Compound; Space group; System; Theory; Result
MoRu2Ni; P-6m2; at 6 GPa; MS1; computed band gap 0.0 eV
monoclinic La5ScO9; No. 8; -; DFT (PBEsol); volume per atom 15 Å3/atom